## Mg2SrS3 (#164), S self-interstitial (S_i)
r2SCAN with HSE06 band edges results
unpaired electrons (charge +2): 0.00
unpaired electrons (charge +1): 1
unpaired electrons (charge 0): 0.00